Computed values

SrAg4Zn (space group P-6m2)
functional: DFT-LDA
E_f: -0.19 eV per atom

B₂GaIn₄P₇ (space group Imm2, No. 44), biaxial ε_∥ = +3%, (010) plane
functional: BLYP+D3(BJ)
theoretical VBM–CBM gap: 0.44 eV

Hg₄SSeTe₂ (space group I4̄, No. 82), biaxial ε_∥ = +2.4%, (100) plane
functional: GGA-PBEsol
V/N: 31.0 Å^3/atom

AgHoO₂ (space group R3̄m, No. 166)
functional: HSE
remark: not the ground state
magnetic moment: 1.00 Bohr magnetons per atom

InPuRh (space group P6̄2m, No. 189)
functional: HISS
remark: not the ground state
magnetic moment: 1.78 Bohr magnetons per atom

Sr4MgO5 (space group I4/m)
functional: GGA-PBEsol
V/N: 15.5 Å^3/atom

MgNi₁₂Si₃ (space group P4/mmm, No. 123)
functional: BEEF-vdW
V/N: 11.2 Å^3/atom

C16H14IN3S2 (space group P1), at 4.5 GPa
functional: PBEsol+D3
m_e*: 2.30 m₀

NiPSbZr₂ (space group P6₃/mmc, No. 194), biaxial ε_∥ = +1.2%, (0001) plane
functional: GGA-PBEsol
near-Fermi-level density of states (DOS, window half-width ≈ 0.2 eV): 0.520 states/eV per atom
strain energy E_s: 2.098 meV per atom
average in-plane stress (σ_xx + σ_yy)/2 (tensile > 0): 1.913 GPa

AlC₂Cr₂Hf (space group P6₃/mmc, No. 194)
functional: AM05
remark: doubtful: it includes the strain energy of another functional's geometry
E_f: -0.31 eV per atom

RuPt3GeSi3 (space group R3)
functional: GGA-PBEsol
crystallographic density D_x: 12.34 g/cc
⟨d_NN⟩: 2.475 Å
a: 6.833 Å
length of lattice vector c: 8.417 Å
mean distance d_avg of the 13 nearest atoms from the Pt site: 2.799 Å

AuCr₃ (space group Pm3̄n, No. 223)
functional: r2SCAN+rVV10
E_f: 0.55 eV per atom